With r2SCAN molecular dynamics, we obtain for a knocked-on aluminum atom in AlAs (No. 216) (bonded to 4 As, 144-atom cell at 0 K) (remark: not checked against measurements) a mean threshold displacement energy (for any lasting damage, over 6 random directions) of 16.1 eV, a lowest threshold displacement energy (for any lasting damage, of 10 directions tried) of 8.69 eV, a mean threshold displacement energy (for a Frenkel pair, not necessarily of the struck atom, over 6 random directions) of 16.1 eV and a lowest threshold displacement energy (for a Frenkel pair, not necessarily of the struck atom, of 10 directions tried) of 8.69 eV.
Calculations on a knocked-on oxygen atom in Si<sub>2</sub>N<sub>2</sub>O (sinoite structure, axes c < b < a, bonded to 2 Si, 200-atom cell at 0 K) with r2SCAN molecular dynamics (remark: this method missed its lab check in oxides) yield a mean threshold displacement energy (for any lasting damage, over 6 random directions) of 14.7 eV, a lowest threshold displacement energy (for any lasting damage, of 12 directions tried) of 10.4 eV, a mean threshold displacement energy (for a Frenkel pair, not necessarily of the struck atom, over 6 random directions) of 14.7 eV and a lowest threshold displacement energy (for a Frenkel pair, not necessarily of the struck atom, of 12 directions tried) of 10.4 eV.